DFT results

formula	symmetry	system	theory	remark	result
NaC12	-	sheet	r2SCAN+rVV10	doubtful	workfunction 3.23 eV
SnF4	C2/c	-	HSE06+D3	-	calculated band-gap energy 5.47 eV
Ti<sub>3</sub>Zr<sub>3</sub>CN<sub>2</sub>	P31m	-	r2SCAN+D3(BJ)-ATM	-	average volume per atom 14.5 Å³/atom
Cd4Zn2S3Te3	P3m1	-	HSE06	-	calculated band-gap energy 1.00 eV
Hf2VSi2	P4/mbm	-	PET-OMat-S (machine-learned potential)	without LO-TO splitting	highest optical phonon frequency at Γ 453 cm-1
MoNbSe<sub>4</sub>	R3m	-	r2SCAN+D3(BJ)	-	mean density of states in a window of roughly ±0.4 eV centred on E<sub>F</sub> 0.380 states/eV per atom
C<sub>6</sub>H<sub>6</sub>N<sub>2</sub>O<sub>2</sub>Te	P-1	at 0.5 GPa	PET-OMat-S+D3(BJ) (machine-learned potential)	-	average volume per atom 11.0 Å³/atom
Sb<sub>2</sub>Al<sub>2</sub>NAs<sub>3</sub>	P-4m2	-	SevenNet-l3i5 (machine-learned potential)	-	lowest Γ-point phonon frequency excluding acoustic modes (imaginary reported as negative) -27.78 cm-1